ordered Sn0.25Si0.75O2 (Fmm2) (2 GPa) was studied in LDA, where its CBM effective mass equals 0.90 m₀.

Mg2Sb2O7 (C2/m) was studied in LAK, where its CBM effective mass equals 0.36 m₀.

ordered GaP0.5As0.5 (Cmm2) (-2% strain applied along the [100] axis) was studied in LDA (remark: doubtful), where its CBM effective mass equals 0.07 m₀.

Within r2SCAN, ZnSnO3 (R3c) is found to have a CBM effective mass of 0.22 m₀.

Cs2BaV4O12 (P4/mmm) was studied in PBEsol, where its CBM effective mass equals 2.26 m₀.

ordered Mg0.5Cd0.5Al0.5Ga1.5S4 (R3m) was studied in LDA, where its CBM effective mass equals 0.51 m₀.

Within PBEsol, cubic perovskite CaHfO3 is found to have a CBM effective mass of 0.49 m₀.

Within r2SCAN, PbHgS2 (I4/mcm) is found to have a CBM effective mass of 0.37 m₀.

LaCuHf2O6 (P4/mmm) (using the LaCuTi2O6 cell parameters) was studied in PBEsol, where its CBM effective mass equals 0.42 m₀.

Within r2SCAN, PbMg3S4 (R3m) is found to have a CBM effective mass of 0.83 m₀.

Within GLLB-SC, ordered Mg0.5Hg0.5S (R3m) is found to have a CBM effective mass of 0.16 m₀.

Within PBE, Al6As5Sb (P3m1) (+1% biaxial strain in the (0001) plane) is found to have a CBM effective mass of 0.09 m₀.

HfZr2SiO8 (I-42m) (using the HfZr2TiO8 cell parameters) was studied in optB88-vdW, where its CBM effective mass equals 1.49 m₀.

Within LDA, marcasite-type OsSb2 (+2% strain applied along the [100] axis) (remark: doubtful: the gap is so narrow that the bands may be inverted) is found to have a CBM effective mass of 0.60 m₀.

InSc3O6 (R3) was studied in LDA, where its CBM effective mass equals 0.60 m₀.

ordered Hf0.5Zr0.5SnSe4 (C2) (under biaxial strain of -3% in the (010) plane) was studied in PBEsol, where its CBM effective mass equals 0.56 m₀.

Within PBE, ordered ZnSe0.5Te0.5 (Pm) (under biaxial strain of -0.75% in the (001) plane) is found to have a CBM effective mass of 0.10 m₀.

Within PBEsol, K4AgAuSbAs (Cm) (under biaxial strain of +1.5% in the (001) plane) is found to have a CBM effective mass of 0.32 m₀.

ordered Hf0.5Ti0.5O2 (Pmn21) (10 GPa) was studied in PBE (remark: doubtful), where its CBM effective mass equals 1.47 m₀.

Within LDA, Si2GeO6 (C222) (ε_biax = +2% in the (001) plane, all other strains zero) is found to have a CBM effective mass of 0.53 m₀.

B5P3As2 (R3m) (under biaxial strain of +2% in the (0001) plane) was studied in SCAN, where its CBM effective mass equals 0.33 m₀.

Within PBE, GeSi13 (R3m) (under biaxial strain of -2% in the (0001) plane) is found to have a CBM effective mass of 0.28 m₀.

Within vdW-DF-C09, ordered GaTe0.5Se0.5 (P63mc) is found to have a CBM effective mass of 0.08 m₀.

Within r2SCAN, HgSiO3 (R32) is found to have a CBM effective mass of 0.20 m₀.

W2MoO9 (P-3m1) (under biaxial strain of +1.2% in the (11-20) plane) was studied in PBEsol (remark: doubtful), where its CBM effective mass equals 0.22 m₀.

ordered AsSbS1.5Se1.5 (R3m) (1 GPa) was studied in r2SCAN, where its CBM effective mass equals 0.71 m₀.

Within LDA, SrPbSnTiO6 (I-4) (under biaxial strain of -1.5% in the (100) plane) (remark: doubtful) is found to have a CBM effective mass of 1.08 m₀.

4H diamond (C) was studied in PBE, where its CBM effective mass equals 0.52 m₀. Experimentally, C (diamond, Fd-3m) has an electron mass of 0.386 m_e (single crystal, conductivity, time-resolved cyclotron resonance).

Within PBE+D3(BJ), Zn6S2Se3Te (Cm) (-3.6% strain applied along the [010] axis) is found to have a CBM effective mass of 0.12 m₀.

Within PBE, β-Li2TiO3 (under biaxial strain of +2% in the (100) plane) (remark: doubtful) is found to have a CBM effective mass of 1.82 m₀.

ScAlO3 (R3c) (under biaxial strain of +3% in the (0001) plane) was studied in GLLB-SC (remark: doubtful), where its CBM effective mass equals 0.97 m₀.

ordered K0.5Na0.5MgAs (P4mm) (ε_biax = +3% in the (100) plane, all other strains zero) was studied in PBE, where its CBM effective mass equals 0.11 m₀.